Cs2HgNbBr6 (R-3m) / r²SCAN+rVV10 / fully spin-polarised energy range at the top of the valence band: 0.93 eV / onset of opposite-spin states above the bottom of the conduction band: 0.44 eV
CsAgUS3 (Cmcm) / r²SCAN+rVV10 / fully spin-polarised energy range at the top of the valence band: 1.04 eV / onset of opposite-spin states above the bottom of the conduction band: 1.15 eV
C18H20CuN2O10S2 (P-1) / r²SCAN+rVV10 / fully spin-polarised energy range at the top of the valence band: 0.70 eV / onset of opposite-spin states above the bottom of the conduction band: 0.15 eV
BiMnWO6 (Cc) / r²SCAN+U / fully spin-polarised energy range at the top of the valence band: 0.32 eV / onset of opposite-spin states above the bottom of the conduction band: 0.64 eV